compound & symmetry & system & method & surface energy [J/m²] \\
\hline
perovskite calcium titanium trioxide & Pnma, no. 62 & (120) surface plane & DFT-r2SCAN & 1.26 \\
Al$_4$Co$_5$Fe & R-3m, no. 166 & (11-20) surface plane & DFT-r2SCAN & 2.39 \\